Relaxed structures from a DFT study of the reaction CoCp(CO)2 → Co(C5H5)(CO)* + CO (neutral ligand's displacement) on hydroxylated monoclinic HfO2(-111), with 2.3 terminal OH and 2.3 bridging OH per nm²

They can include metastable forms and reference structures, such as a clean host or a free molecule. Learned potentials proposed many of the starting structures, and made any amorphous part.

A slab (C6CoH17Hf36O79), relaxed in r2SCAN+rVV10 with the first 45 atoms held:
139
Lattice="11.8704 0 0 -4.9449 11.0328 0 0 0 27.5" pbc="T T F"
H 5.751 0.775 6.004
H 0.148 4.439 6
H 6.411 8.122 6.001
O 6.536 0.742 6.556
O 0.933 4.409 6.553
O 7.196 8.091 6.554
H 7.313 2.317 6.789
H 1.708 5.995 6.787
H -3.897 9.674 6.787
O 7.827 3.063 7.194
O 2.221 6.74 7.193
O -3.384 10.418 7.194
O 10.59 0.437 7.717
O 4.985 4.115 7.717
O -0.62 7.793 7.717
O 4.18 0.523 7.891
O -1.425 4.201 7.891
O 4.84 7.878 7.891
O 1.743 1.992 8.309
Hf 9.5 2.307 8.263
O 8.008 5.67 8.308
Hf 3.895 5.984 8.263
O 2.403 9.348 8.307
Hf -1.71 9.662 8.263
Hf 6.26 0.164 8.485
O 8.253 0.694 8.528
Hf 3.756 2.563 8.468
Hf 0.655 3.841 8.484
O 2.648 4.372 8.528
Hf -1.849 6.241 8.467
Hf 6.92 7.519 8.484
O -2.957 8.05 8.527
Hf 4.416 9.918 8.467
Hf 0.508 0.409 8.787
Hf 6.774 4.087 8.787
Hf 1.168 7.764 8.787
O 5.817 2.115 9.188
O 0.213 5.793 9.187
O 6.478 9.47 9.187
O -0.555 2.245 9.378
O 5.71 5.923 9.378
O 0.105 9.6 9.378
O 8.502 3.201 9.728
O 2.897 6.879 9.728
O -2.708 10.556 9.728
O 3.695 2.759 10.436
O -1.906 6.443 10.434
O 4.36 10.124 10.435
O 6.61 0.147 10.791
O 1.009 3.825 10.785
O 7.275 7.509 10.79
O 0.204 0.297 10.936
O 6.47 3.977 10.938
O 0.865 7.653 10.941
Hf 5.49 1.979 11.303
Hf -0.112 5.652 11.294
Hf 6.15 9.336 11.298
Hf -0.272 2.277 11.537
Hf 5.998 5.955 11.544
O 4.228 0.411 11.63
O -1.38 4.09 11.617
O 4.885 7.77 11.615
Hf 0.393 9.632 11.564
O 9.625 1.681 11.673
O 4.021 5.359 11.671
Hf 2.907 7.171 11.748
O -1.585 9.036 11.68
Hf 8.51 3.494 11.752
Hf -2.691 10.849 11.751
Hf 8.358 0.12 11.988
Hf 2.761 3.795 11.987
Hf -2.848 7.47 11.983
O 1.758 1.789 12.35
O 2.433 9.15 12.347
O 8.038 5.471 12.351
O 7.239 1.952 12.502
O 1.633 5.624 12.504
O -3.966 9.316 12.51
O 4.549 3.013 12.848
O -1.053 6.682 12.842
O 5.208 10.364 12.848
O -0.29 2.53 13.576
O 5.99 6.215 13.57
O 0.376 9.859 13.605
O 8.8 3.531 13.925
O 3.195 7.201 13.911
O -2.39 10.905 13.949
O 2.419 3.643 14.082
O -3.182 7.33 14.078
O 3.07 11.001 14.088
Hf 1.425 1.684 14.483
Hf 7.735 5.36 14.508
Hf 2.136 9.017 14.496
O 5.569 1.38 14.713
O -0.015 5.052 14.732
O 6.265 8.745 14.728
Hf 7.592 1.918 14.81
Hf 4.502 3.24 14.827
Hf 1.981 5.597 14.799
Hf -1.109 6.878 14.805
Hf -3.61 9.277 14.792
Hf 5.146 10.561 14.813
O 0.242 0.089 15.015
Hf -1.276 3.464 15.047
O 6.503 3.77 14.978
Hf 5.01 7.152 15.03
O 0.904 7.43 15.015
Hf -0.583 10.824 15.093
O 9.666 1.548 15.353
O 4.053 5.256 15.37
O -1.549 8.896 15.402
O 3.22 1.687 15.601
O -2.343 5.341 15.577
O 3.931 9.005 15.567
O 0.409 2.704 16.099
O 6.68 6.39 16.088
O 1.14 10.034 16.102
H 0.934 3.461 16.483
H 7.19 7.137 16.497
H 1.679 10.741 16.518
O 1.706 4.976 16.719
O 7.952 8.697 16.726
O 7.368 1.475 16.757
H 6.508 1.691 17.146
H 2.5 4.877 17.253
H -3.138 8.613 17.28
Co 3.772 1.777 17.439
H 1.427 0.108 17.47
C 4.71 3.198 17.633
H -1.121 9.853 17.593
O 5.304 4.107 18.042
C 2.278 0.409 18.066
C -1.369 10.801 18.054
C 4.413 0.518 18.914
C 2.298 1.502 18.947
H 5.448 0.312 19.141
H 1.474 2.165 19.158
C 3.631 1.603 19.446
H 3.998 2.354 20.13

A slab (C6CoH17Hf36O79), relaxed in r2SCAN+rVV10 with the first 45 atoms held:
139
Lattice="11.8704 0 0 -4.9449 11.0328 0 0 0 27.5" pbc="T T F"
H 5.751 0.775 6.004
H 0.148 4.439 6
H 6.411 8.122 6.001
O 6.536 0.742 6.556
O 0.933 4.409 6.553
O 7.196 8.091 6.554
H 7.313 2.317 6.789
H 1.708 5.995 6.787
H -3.897 9.674 6.787
O 7.827 3.063 7.194
O 2.221 6.74 7.193
O -3.384 10.418 7.194
O 10.59 0.437 7.717
O 4.985 4.115 7.717
O -0.62 7.793 7.717
O 4.18 0.523 7.891
O -1.425 4.201 7.891
O 4.84 7.878 7.891
O 1.743 1.992 8.309
Hf 9.5 2.307 8.263
O 8.008 5.67 8.308
Hf 3.895 5.984 8.263
O 2.403 9.348 8.307
Hf -1.71 9.662 8.263
Hf 6.26 0.164 8.485
O 8.253 0.694 8.528
Hf 3.756 2.563 8.468
Hf 0.655 3.841 8.484
O 2.648 4.372 8.528
Hf -1.849 6.241 8.467
Hf 6.92 7.519 8.484
O -2.957 8.05 8.527
Hf 4.416 9.918 8.467
Hf 0.508 0.409 8.787
Hf 6.774 4.087 8.787
Hf 1.168 7.764 8.787
O 5.817 2.116 9.188
O 0.213 5.793 9.187
O 6.478 9.47 9.187
O -0.556 2.245 9.378
O 5.71 5.923 9.378
O 0.104 9.6 9.378
O 8.502 3.201 9.728
O 2.897 6.879 9.728
O -2.708 10.556 9.728
O 3.699 2.767 10.433
O -1.904 6.446 10.432
O 4.36 10.12 10.439
O 6.617 0.145 10.791
O 1.009 3.826 10.783
O 7.27 7.512 10.797
O 0.205 0.297 10.939
O 6.469 3.979 10.942
O 0.865 7.654 10.937
Hf 5.495 1.978 11.295
Hf -0.112 5.653 11.293
Hf 6.142 9.337 11.307
Hf -0.268 2.276 11.541
Hf 0.392 9.632 11.543
O 4.225 0.413 11.608
O -1.381 4.091 11.609
Hf 5.994 5.96 11.572
O 4.882 7.767 11.621
O 9.628 1.678 11.675
Hf 8.511 3.491 11.745
O 4.021 5.357 11.68
O -1.59 9.037 11.67
Hf -2.695 10.854 11.744
Hf 2.909 7.168 11.757
Hf 8.369 0.116 11.999
Hf 2.757 3.796 11.982
Hf -2.848 7.472 11.979
O 1.773 1.794 12.346
O 8.041 5.474 12.339
O 2.423 9.144 12.361
O 7.237 1.952 12.502
O 1.632 5.628 12.501
O -3.975 9.312 12.521
O 4.546 2.998 12.846
O -1.054 6.683 12.843
O 5.209 10.347 12.874
O -0.273 2.547 13.566
O 5.984 6.211 13.608
O 0.354 9.881 13.577
O 8.811 3.517 13.907
O 3.207 7.184 13.939
O -2.394 10.879 13.908
O 2.423 3.655 14.078
O -3.173 7.341 14.081
O 3.076 11.028 14.083
Hf 1.474 1.688 14.493
Hf 7.742 5.343 14.478
Hf 2.119 9.032 14.498
O -0.005 5.071 14.731
O 5.59 1.381 14.751
Hf 7.589 1.923 14.804
Hf 4.494 3.208 14.809
Hf 1.991 5.6 14.804
Hf -1.109 6.884 14.805
O 6.271 8.729 14.8
Hf -3.623 9.298 14.754
O 0.251 0.105 14.946
Hf 5.155 10.563 14.864
Hf -1.258 3.476 15.021
O 6.509 3.756 14.979
O 0.895 7.447 15.003
Hf -0.602 10.823 15.044
Hf 4.987 7.142 15.128
O 9.664 1.584 15.412
O 4.062 5.216 15.402
O -1.599 8.92 15.444
O 3.892 9.04 15.5
O 3.253 1.656 15.582
O -2.332 5.337 15.56
O 0.421 2.716 16.089
O 6.774 6.314 16.067
O 1.067 10.059 16.101
H 0.935 3.467 16.492
H 1.588 10.806 16.498
H 7.265 6.942 16.616
O 7.307 1.321 16.734
O 1.698 5.017 16.731
O -3.899 8.999 16.833
H 8.1 1.28 17.276
H 2.481 5.006 17.287
H -3.06 8.933 17.301
H 10.614 1.283 17.513
O 4.782 7.456 17.475
H 1.34 0.856 17.844
C 5.499 8.361 17.755
Co 6.554 9.615 18.055
C 11.049 0.633 18.254
C 0.56 0.425 18.455
C 5.426 10.833 19.196
H 4.357 10.723 19.298
C -4.189 10.567 19.566
H -3.239 10.24 19.96
C 6.409 10.184 20.028
H 6.198 9.499 20.833

A slab (C6CoH17Hf36O79), relaxed in r2SCAN+rVV10 with the first 45 atoms held:
139
Lattice="11.8704 0 0 -4.9449 11.0328 0 0 0 27.5" pbc="T T F"
H 5.751 0.775 6.004
H 0.148 4.439 6
H 6.411 8.122 6.001
O 6.536 0.742 6.556
O 0.933 4.409 6.553
O 7.196 8.091 6.554
H 7.313 2.317 6.789
H 1.708 5.995 6.787
H -3.897 9.674 6.787
O 7.827 3.063 7.194
O 2.221 6.74 7.193
O -3.384 10.418 7.194
O 10.59 0.437 7.717
O 4.985 4.115 7.717
O -0.62 7.793 7.717
O 4.18 0.523 7.891
O -1.425 4.201 7.891
O 4.84 7.878 7.891
O 1.743 1.992 8.309
Hf 9.5 2.307 8.263
O 8.008 5.67 8.308
Hf 3.895 5.984 8.263
O 2.403 9.348 8.307
Hf -1.71 9.662 8.263
Hf 6.26 0.164 8.485
O 8.253 0.694 8.528
Hf 3.756 2.563 8.468
Hf 0.655 3.841 8.484
O 2.648 4.372 8.528
Hf -1.849 6.241 8.467
Hf 6.92 7.519 8.484
O -2.957 8.05 8.527
Hf 4.416 9.918 8.467
Hf 0.508 0.409 8.787
Hf 6.774 4.087 8.787
Hf 1.168 7.764 8.787
O 5.817 2.115 9.188
O 0.213 5.793 9.187
O 6.478 9.47 9.187
O -0.555 2.245 9.378
O 5.71 5.923 9.378
O 0.105 9.6 9.378
O 8.502 3.201 9.728
O 2.897 6.879 9.728
O -2.708 10.556 9.728
O 3.703 2.769 10.434
O -1.906 6.45 10.433
O 4.363 10.132 10.441
O 6.621 0.148 10.797
O 1.01 3.825 10.78
O 7.272 7.515 10.792
O 0.206 0.297 10.944
O 6.471 3.977 10.941
O 0.863 7.655 10.938
Hf 5.498 1.976 11.297
Hf -0.114 5.653 11.291
Hf 6.138 9.342 11.314
Hf -0.266 2.278 11.545
Hf 5.996 5.962 11.547
Hf 0.395 9.635 11.543
O 4.224 0.415 11.605
O -1.383 4.092 11.601
O 4.879 7.767 11.603
O 9.632 1.678 11.696
Hf 8.513 3.495 11.749
O 4.024 5.357 11.682
O -1.589 9.039 11.679
Hf -2.696 10.855 11.749
Hf 2.904 7.169 11.752
Hf 8.378 0.107 12.014
Hf 2.756 3.796 11.981
Hf -2.851 7.475 11.982
O 8.032 5.48 12.343
O 1.775 1.797 12.351
O 2.427 9.145 12.359
O 7.243 1.949 12.512
O 1.625 5.624 12.497
O -3.978 9.309 12.53
O 4.549 3 12.846
O -1.061 6.68 12.844
O 5.201 10.318 12.894
O -0.259 2.575 13.566
O 5.999 6.259 13.581
O 0.374 9.901 13.571
O 8.805 3.557 13.908
O 3.198 7.176 13.909
O -2.393 10.886 13.914
O 2.433 3.668 14.081
O -3.181 7.344 14.09
O 3.079 11.01 14.111
Hf 1.471 1.693 14.506
Hf 7.745 5.363 14.494
Hf 2.124 9.028 14.503
O -0.009 5.082 14.743
O 5.595 1.399 14.752
Hf 7.593 1.94 14.794
Hf 4.494 3.216 14.808
Hf 1.987 5.605 14.803
Hf -1.108 6.89 14.804
Hf -3.62 9.306 14.766
O 0.247 0.111 14.946
O 6.287 8.758 14.889
Hf 5.132 10.582 14.909
Hf -1.258 3.479 15.027
O 6.506 3.776 14.974
O 0.899 7.451 15.002
Hf -0.591 10.835 15.037
Hf 4.996 7.149 15.059
O 9.66 1.611 15.346
O 4.058 5.248 15.42
O -1.545 8.923 15.404
O 3.893 8.964 15.538
O 3.261 1.67 15.573
O -2.345 5.353 15.585
O 0.414 2.717 16.093
O 6.663 6.296 16.096
O 1.076 10.07 16.099
H 0.929 3.462 16.502
H 1.601 10.819 16.49
O 7.34 1.331 16.72
O 1.697 5.021 16.733
H 7.1 6.934 16.688
O -3.677 8.883 16.831
H -2.758 8.835 17.119
H 8.143 1.243 17.243
H 2.49 4.976 17.275
O 5.339 10.653 17.254
C 5.986 9.816 17.787
Co 7.038 8.674 18.383
H 8.495 6.212 18.497
H 5.848 6.102 18.869
C 7.912 6.896 19.098
C 6.515 6.845 19.277
C -3.435 8.027 19.823
H -2.397 8.319 19.873
C 6.155 7.987 20.061
H 5.154 8.26 20.357
C 7.356 8.688 20.432
H 7.407 9.581 21.033
